First-principles data

| Compound | Symmetry | System | Theory | Calculated band gap E_g [eV] | lab value |
|---|---|---|---|---|---|
| cubic zirconium dioxide | Fm-3m | - | WC | 3.34 | band gap = 5.8 eV (cubic fluorite, indirect) |
| tetragonal PTO | - | +1.5% uniaxial strain parallel to [110] | GLLB-SC | 3.39 | - |